Q: What does HSE06 + spin-orbit coupling give for Tl2Se3 (C2/c)?
A: The intrinsic carrier density at 600 K is 5.7e+15 cm^-3 and the intrinsic carrier density at 900 K is 2.9e+17 cm^-3.

Task: estimate the HSE06 + spin-orbit coupling result for Ca<sub>5</sub>Ga<sub>2</sub>Sb<sub>6</sub> (Pbam, orthorhombic).
Answer: intrinsic carrier density at 300 K 5.7e+16 cm^-3, intrinsic carrier density at 600 K 3.3e+18 cm^-3 and intrinsic carrier density at 900 K 1.6e+19 cm^-3

Q: What does HSE06 + spin-orbit coupling give for zirconium silicon selenide (P4/nmm, tetragonal)?
A: The intrinsic carrier density at 300 K is 9.8e+19 cm^-3, the intrinsic carrier density at 600 K is 1.7e+20 cm^-3 and the intrinsic carrier density at 900 K is 2.8e+20 cm^-3.

Q: What does r2SCAN + spin-orbit coupling give for tungsten dinitride (Fd-3m, cubic) (remark: The undoped crystal's own electrons and holes change the coefficient by 10 μV/K or more up to 10¹⁸ per cm³ at 900 K, and the second set's often at heavier doping and lower temperature too. Those values hang on the gap, and on giving electrons and holes the same relaxation time. r2SCAN usually makes a gap too narrow. HSE06 gives these bands a gap of 1.36 eV)?
A: The intrinsic carrier density at 600 K is 1.4e+16 cm^-3 and the intrinsic carrier density at 900 K is 4.7e+17 cm^-3.